DFT results

Q: What does r²SCAN+rVV10 give for AuSbO (Pcca)?
A: The enthalpy of formation is -0.53 eV/atom.

Task: estimate the r2SCAN result for the (100) surface of isokite (CaMg(PO$_4$)F).
Answer: γ$_{surf}$ 0.57 J/m^2

Task: estimate the r²SCAN+rVV10 result for Ti$_3$Cu$_3$Sb$_4$ (#166).
Answer: atomic volume 19.4 Å³ per atom

Task: estimate the r2SCAN result for FePtBe$_2$ (#139).
Answer: atomic volume 10.7 Å³ per atom

Task: estimate the r²SCAN+U+rVV10 result for cubic thallium manganese chloride.
Answer: atomic volume 24.8 Å³ per atom

Task: estimate the r2SCAN result for MoPdAg2 (No. 12).
Answer: enthalpy of formation -0.01 eV/atom

Q: What does r²SCAN+rVV10 give for Sb2F5 (C2/c)?
A: The atomic volume is 16.5 Å³ per atom.

Q: What does r2SCAN give for the (10$\bar{1}$1) surface of TaW$_4$C$_5$ (#160)?
A: The γ$_{surf}$ is 3.31 J/m^2.

Task: estimate the r2SCAN result for Co$_2$Sn$_2$Ge (#69).
Answer: maximum magnetic moment on an individual atom 0.55 μB, magnetization 0.00 T, magnitude of the spin polarisation P at the Fermi energy 0.00 % and energy gain of the FM state over the most stable alternative spin configuration -14 meV per magnetic atom

Task: estimate the r2SCAN result for La$_3$YSc$_3$AlO$_{12}$ (#1).
Answer: enthalpy of formation -3.76 eV/atom

Task: estimate the r2SCAN result for the (11$\bar{2}$0) surface of Co$_2$AlSi$_2$ (#156) (no spin).
Answer: γ$_{surf}$ 1.93 J/m^2

Q: What does r2SCAN give for SiP$_2$O$_7$ (silicon pyrophosphate) (#15)?
A: The K$_0$ is 164 GPa.

Task: estimate the r2SCAN result for ScMgNi$_5$ (#156).
Answer: enthalpy of formation -0.32 eV/atom

Q: What does r²SCAN+rVV10 give for In$_4$BiSb$_3$ (#10)?
A: The K$_0$ is 22 GPa.

Q: What does r2SCAN give for Co$_2$In$_2$Si$_3$ (#166) (remark: the magnetic order is undecided)?
A: The maximum magnetic moment on an individual atom is 0.66 μB, the magnetization is 0.03 T, the magnitude of the spin polarisation P at the Fermi energy is 17 % and the energy gain of the FM state over the most stable alternative spin configuration is 0.0 meV per magnetic atom.

Task: estimate the LDA result for V$_6$Rh$_7$Bi$_7$ (#146).
Answer: rigidity modulus 36 GPa and Young's modulus E 99 GPa